Compound	Space group	Case	Functional	Result
Fe3CoPdNi7	Pmm2	+1.5% biaxial strain in the (001) plane	EAM (force field)	E$_{strained}$ − E$_{unstrained}$ 1.880 meV per atom; average in-plane stress (tensile positive) 1.607 GPa
ordered CuIn$_{0.5}$Ga$_{0.5}$O$_2$	P$\bar{6}$m2	+1.5% [0001] uniaxial strain	GGA-PBE	E$_{strained}$ − E$_{unstrained}$ 2.632 meV per atom; uniaxial tensile stress (negative in compression) 4.427 GPa